First-principles data

Formula, Symmetry, Case, Method, Remark, Result
gas-phase dissociation GeH2(PH3)⁺ → GeH2⁺ (as loosely held pieces) + PH3, -, -, ωB97M-V//ωB97X-D3(BJ), not checked against measurements, energy change on dissociation at 0 K 1.87 eV
"Al0.75Sc0.25N:Hf,C (layered hexagonal, planarity enforced, Hf = 8.33% of cations, C = 8.33% of anions)", -, "zero external stress, random alloy modelled by one Al32Sc12Hf4C4N44 SQS", r²SCAN+rVV10, -, N effective coordination number 4.4; mean N bond length 2.016 Å; C effective coordination number 4.8; mean C bond length 2.052 Å
clean TiN(100), -, "reaction [C5H7O2]* + MoOF4 → F* + [C5H7O2]MoOF3* at a full inhibitor layer of acetylacetone (enol) (bound by Hacac → C5H7O2* + ½ H2; 3.4 per nm²), 1.78 nm² periodic slab model", optB88-vdW//r²SCAN+rVV10, not checked against measurements, "ΔE‡ relative to the separated reactants 0.01 eV; reaction energy to the adsorbed products, relative to the separated reactants -0.83 eV"
dissociation of adsorbed NH3 into NH2* and H* on Si-terminated NbSi2(10-12), -, -, harmonic transition-state theory on RPBE//rev-vdW-DF2, -, "log10 of the forward rate constant in s⁻¹ at 200 °C 1.9; log10 of the forward rate constant in s⁻¹ at 300 °C 3.8; log10 of the forward rate constant in s⁻¹ at 400 °C 5.1; log10(k_rev/s⁻¹) at 300 °C, per site at unit coverages -2.3; log10 of the fraction of gas-phase collisions with the surface that lead to reaction at 300 °C -8.8"
"Si(100)-(2×1), with one Cl on each dimer atom", -, "C atom (in C6H10; bonded to 2 C, and to Si of the surface) of reacted 3-hexyne (turned into C6H10Cl (with Cl from the slab, on Si)), coverage 0.85 per nm²", r²SCAN+rVV10, other products may be lower, d_min(C–C) 1.34 Å; length of the longest carbon–carbon bond 1.52 Å; r(C_ads–Si_surf) 1.88 Å; vertical distance above the highest heavy atom of the adsorbate-free surface 0.0 Å
clean Al(111), -, "Si atom (in Cl3Si; bonded to 3 Cl, and to Al of the surface) of reacted SiCl4 (split into Cl3Si (on Al) and Cl (on Al)), θ = 0.91 nm⁻²", RPBE ΔSCF on r²SCAN+rVV10 geometries, "its lab check passed, but had no case like this; other products may be lower", Fermi-referenced Si 2p3/2 XPS binding energy calibrated to a single measured peak 101.59 eV
amorphous In-Ga-Zn oxide (In:Ga:Zn = 5:1:6), -, "Zn atom (bonded to 4 O; 3.00 Å from the defect) at interstitial H (charge -1; as H on metal; nearest metals Zn at 1.7 Å, In at 2.0 Å, In at 2.6 Å, Zn at 3.0 Å and Ga at 3.1 Å)", r2SCAN, such values missed their lab check; a learned potential made the glass; usually not the lowest form at this charge, C_Q (e²qQ/h) of ⁶⁷Zn -17.2 MHz; electric-field-gradient (EFG) asymmetry η 0.86
wurtzite AlN doped with 16.7% La on the cation sites, -, "(0001)-oriented film at +3% biaxial strain, single Al40La8N48 special quasirandom structure, monodomain", r²SCAN+rVV10, not checked against measurements, second-order elastic constant C11 250 GPa; second-order elastic constant C12 99 GPa; second-order elastic constant C13 98 GPa; second-order elastic constant C33 263 GPa; second-order elastic constant C44 88 GPa
electron-impact dissociative attachment of ScH2(NH2) gas forming ScH(NH2) and H⁻, -, -, B2GP-PLYP-D3(BJ)//ωB97X-D3(BJ), not checked against measurements, thermochemical threshold at 0 K 2.56 eV
4H-SiC, P63mc, "interstitial H next to interstitial N, net spin 1 μB at charge +1 and 0 μB at charge 0", HSE06, -, (0/1+) level relative to the valence band maximum 0.62 eV; (0/1+) level's depth below the conduction band minimum 2.52 eV
InGaZnO4 quenched into the amorphous state at 3 K ps⁻¹, -, "Ga atom (bonded to 5 O; to 4 O without the defect; 3.60 Å from the defect) at an O vacancy holding one H (charge +1; as H on metal; the missing O was bonded to 2 In and 1 Zn; nearest metals Zn at 2.1 Å, In at 2.1 Å, In at 2.1 Å, Ga at 3.0 Å and Zn at 3.5 Å)", r2SCAN, "not checked against measurements; a learned potential made the glass; without the cell's charged background, about 0.2 eV higher per unit of positive charge; with the core hole its sign may differ", initial-state gallium 1s core-electron binding energy minus its mean value in the film without defects -0.11 eV; change in the atom's initial-state Ga 1s binding energy on introducing the defect 0.04 eV
borophosphosilicate glass (BPSG) with 3 B and 2 P atoms per 14 Si atoms (Si28B6P4O75 cell), -, "reaction Si-O + NH3 → Si-NH2 + H-O of one molecule with one Si-O bond, single site chosen for a low-energy product: bond length 1.65 Å, Si under attack bound to 4 O, departing O bound to 1 P and 1 Si with a bond angle of 137°", PBE0-D3(BJ) on r²SCAN+rVV10 geometries, the same calculation in r2SCAN+rVV10 missed its lab check on reaction energies; the glass is a bond-switching model, "energy of reaction from the separated gas molecule and glass, negative when energetically favored -0.30 eV"
Zn, P63/mmc, I2 stacking fault on (0001), r2SCAN, not checked against measurements, fault energy per unit area 125 mJ/m²; unrelaxed fault energy 144 mJ/m²
AbA CaC AbA stacked MoS2/MoS2/WS2 heterostructure with WS2 on top, -, "sites labeled bottom to top, uppercase for anions and lowercase for cations, strained to the same lattice parameter", rev-vdW-DF2, not checked against measurements, interlayer spacing between layers 1 and 2 from the bottom (nearest atomic planes) 3.019 Å; interlayer spacing between layers 2 and 3 from the bottom (nearest atomic planes) 3.039 Å
scission of surface-bound CCNC into surface-bound C2 and CN on the Al/Co termination of CoAl(110), -, -, harmonic transition-state theory on optB88-vdW//rev-vdW-DF2, the same calculation in rev-vdW-DF2 missed its lab check on barriers; the program warned about an electronic state, "log10(k_rev/s⁻¹) at 300 °C, per site at unit coverages 0.8"
OH⁻ attack on a Si(OH)3-OSi(OH)F2 cluster representing SiO2 with Si–O bond rupture in aqueous medium, -, "with 3 extra explicit water molecules and 1 M etchant, via an associative route", ωB97M-V/C-PCM//B3LYP-D4, this method missed its lab check, "ΔGRC relative to isolated reactants (T = 25 °C) -57.8 kJ mol⁻¹; Gibbs activation energy ΔG‡ of TS1 measured from the separate reactants (2 H transfers with formation of the Si-O bond, 25 °C) 15.7 kJ mol⁻¹; Gibbs free energy of the intermediate (adduct) relative to the separated reactants at 25 °C -31.1 kJ mol⁻¹; Gibbs free energy of TS2 (Si–O bond cleavage) relative to the separated reactants at 25 °C -10.1 kJ mol⁻¹; Gibbs free energy of the product complex relative to the separated reactants at 25 °C -47.7 kJ mol⁻¹"